DFT results

Crystal & Case & Method & Summed spin population Σρ(Be) [electrons] & Summed spin population Σρ(Ga) [electrons] & Summed spin population Σρ(In) [electrons] & Summed spin population Σρ(O) [electrons] \\
\hline
beta-gallium(III) oxide & beryllium-indium pair (BeGa–InGa), charge state 0, total spin 1/2, Ga sites with CN = 4 (avg. Ga–O 1.84 Å) and CN = 6 (avg. 2.00 Å), point group ≈ C1 & DD-PBE0 on HSE06 geometries & -0.01 & -0.01 & 0.00 & 1.02 \\